Computed values

DFT-r2SCAN predicts that YFe11B (space group #129) has a crystal density of 7.32 g/cm^3, an E_compound − E_competing phases of 64 meV per atom, a crystal binding energy relative to isolated atoms of 4.77 eV atom⁻¹ and an electronic DOS g(E_F) of 0.69 per eV per atom.
r2SCAN+rVV10 gives Ca2NiCl2 (space group #164) a crystal density of 2.76 g/cm^3 and a crystal binding energy relative to isolated atoms of 3.79 eV atom⁻¹.
r2SCAN+rVV10 gives LiZn3In5Te2Se9 (space group #5) a crystal density of 5.24 g/cm^3, an E_compound − E_competing phases of 41 meV per atom and a crystal binding energy relative to isolated atoms of 3.16 eV atom⁻¹.
DFT-r2SCAN gives antiperovskite Ni3ZnC a crystal density of 8.10 g/cm^3, an E_compound − E_competing phases of 108 meV per atom, a crystal binding energy relative to isolated atoms of 4.65 eV atom⁻¹ and an electronic DOS g(E_F) of 0.89 per eV per atom.
r2SCAN+rVV10 predicts that Y8Bi7Te9 (space group #115) has a crystal density of 7.81 g/cm^3, an E_compound − E_competing phases of 21 meV per atom, a crystal binding energy relative to isolated atoms of 4.36 eV atom⁻¹ and an electronic DOS g(E_F) of 0.16 per eV per atom.
DFT-r2SCAN gives V47CrGa15BC16 (space group Pm) a crystal density of 6.47 g/cm^3, an E_compound − E_competing phases of 37 meV per atom, a crystal binding energy relative to isolated atoms of 5.40 eV atom⁻¹ and an electronic DOS g(E_F) of 0.52 per eV per atom.
DFT-r2SCAN gives LiYGe (space group F-43m) a crystal density of 3.89 g/cm^3, an E_compound − E_competing phases of 135 meV per atom and a crystal binding energy relative to isolated atoms of 3.88 eV atom⁻¹.
DFT-r2SCAN predicts that MgZnBe2O4 (space group Pc) has a crystal density of 3.95 g/cm^3, an E_compound − E_competing phases of 60 meV per atom and a crystal binding energy relative to isolated atoms of 5.33 eV atom⁻¹.
DFT-r2SCAN gives ScHf8Zr12Nb6N27 (space group #225) a crystal density of 9.29 g/cm^3, an E_compound − E_competing phases of 78 meV per atom, a crystal binding energy relative to isolated atoms of 7.16 eV atom⁻¹ and an electronic DOS g(E_F) of 0.30 per eV per atom.
DFT-r2SCAN gives HfTe3O8 (space group Ia-3) a crystal density of 6.25 g/cm^3, an E_compound − E_competing phases of -26 meV per atom and a crystal binding energy relative to isolated atoms of 4.77 eV atom⁻¹.
r2SCAN+rVV10 predicts that BaSr2In4Se5 (space group #164) has a crystal density of 5.36 g/cm^3 and a crystal binding energy relative to isolated atoms of 3.88 eV atom⁻¹.
r2SCAN+rVV10 gives chalcopyrite cadmium silicon arsenide (space group #122) a crystal density of 5.09 g/cm^3, an E_compound − E_competing phases of -48 meV per atom and a crystal binding energy relative to isolated atoms of 3.26 eV atom⁻¹. As measured, it has a density of 5.12 g/cm³ (chalcopyrite, X-ray density, X-ray diffraction).
r2SCAN+rVV10 predicts that Ti3TaVO11 (space group P21/m) has a crystal density of 4.93 g/cm^3, an E_compound − E_competing phases of 63 meV per atom and a crystal binding energy relative to isolated atoms of 6.79 eV atom⁻¹.
DFT-r2SCAN predicts that Zr2WC3 (space group #194) has a crystal density of 9.34 g/cm^3, an E_compound − E_competing phases of 20 meV per atom, a crystal binding energy relative to isolated atoms of 7.74 eV atom⁻¹ and an electronic DOS g(E_F) of 0.02 per eV per atom.
DFT-r2SCAN gives CaO2 (calcium peroxide) (space group #205) a crystal density of 3.02 g/cm^3, an E_compound − E_competing phases of 67 meV per atom and a crystal binding energy relative to isolated atoms of 4.68 eV atom⁻¹. In experiments on CaO2 (I4/mmm), the density is 3.23 g/cm³.
DFT-r2SCAN predicts that Ni3GaN (space group Pm-3m) has a crystal density of 8.21 g/cm^3, an E_compound − E_competing phases of 97 meV per atom, a crystal binding energy relative to isolated atoms of 4.48 eV atom⁻¹ and an electronic DOS g(E_F) of 0.31 per eV per atom.